Simulation summary

| Formula | Space group | System | Functional | Remark | Result |
|---|---|---|---|---|---|
| Li6SbBi | R-3m | +0.5% biaxial strain in the (0001) plane | GGA-PBEsol | - | conduction-band effective mass 0.35 m_0 |
| PdPt2CoSi4 | Pm | - | PET-OMat-S (machine-learned potential) | - | mean atomic volume 14.3 A^3/atom |
| NiCsAs2Te7 | C2 | - | MACE-MPA-0 (machine-learned potential) | doubtful: it relaxed to a cell whose proportions differ from the given one's by over 8% | Voigt–Reuss–Hill shear modulus 3.14 GPa; aggregate Young's modulus Y (VRH) 8.76 GPa |
| CoNiSn2 | Pnnm | - | r2SCAN+rVV10 | - | DOS near EF (about ±0.2 eV) 0.538 states/eV per atom |